Compound  Space group  System  Theory  Formation energy per atom [eV/atom]
ordered Mo0.5W0.5Cr5  Pmma, no. 51  2/2 SL  SevenNet-0 (machine-learned potential)  -0.04